HSE06 gives LiY7Cu16O32 in P2 a calculated band gap of 1.52 eV.
the study of doping limits (r2SCAN, against HSE06's band edges) predicts that silver molybdate in Fd3̄m has an n-type pinning energy below the CBM of 1.63 eV.
DD-RSH-CAM with spin-orbit coupling predicts that germanium disulfide in I4̄2d has a calculated band gap of 4.52 eV. When GeS2 (amorphous) is measured, the optical gap is 3.07 eV (298 K, Tauc gap).
r²SCAN predicts that Ti₅AlSn₃ in P6₃/mcm has a cell volume per atom of 18.2 A^3/atom.
r²SCAN gives DyOBr in P4/nmm (face: (0 0 1)) an area fraction of the dominant facet family in the Wulff shape of 92 %, a flatness of the Wulff polyhedron of 22.90, an equilibrium crystal shape (ECS) elongation of 1, a sphericity of the Wulff shape of 0.28 and a proportion of the equilibrium crystal habit covered by {001} faces of 92 %.
GGA-PBEsol predicts that Hf₃C₂As₂ in R3̄m has a bulk modulus of 169 GPa.
r2SCAN+rVV10 gives a dilute O dopant in Sc₃BC₃ in P4/mmm a C-site substitutional solution enthalpy of O of -6.65 eV, an enthalpy of solution of O substituting for C at the solubility limit of -0.03 eV and a relaxation volume of O on the C site of -4.9 Å3.
HSE06 predicts that Cu₂HgSnSe₂S₂ in C2 has a ΔEf of -0.40 eV/atom.
r²SCAN gives the (101) surface of ZrMo2O8 in P4/nnc a surface energy γ of 0.25 J/m^2.
HSE06 gives Zn2SI2 in P3m1 a calculated band gap of 1.07 eV.
r2SCAN+rVV10 gives chalcostibite copper antimony disulfide(001) a surface energy γ of 0.39 J/m^2.
r²SCAN predicts that RePt₂ in P3̄m1 has a bulk modulus of 308 GPa.
r²SCAN gives MnFe₄Ga(103̄) in P1̄ a surface energy γ of 2.01 J/m^2.
r²SCAN gives KTaN2 in Pna21 a shear elastic modulus of 32 GPa and a Young's modulus E of 80 GPa.
RPBE predicts that PdCu₅Au₆(001) in P4/mmm (slab: large) has an O adsorption energy (RPBE) of 2.91 eV, a RPBE adsorption energy of OOH of 4.50 eV and a DFT-RPBE adsorption energy of atomic oxygen minus that of OOH of -1.60 eV.
r²SCAN gives CaBe₂Ge₂ in I4/mmm (non-spin-polarized) a density ρ of 4.22 g/cm³, an E_coh per atom of 3.78 eV/atom and a D(EF) of 0.199 per eV per atom. Experiment gives CaBe2Ge2 (CaBe2Ge2 type, P4/nmm) a density of 4.21 g/cm³ (X-ray diffraction).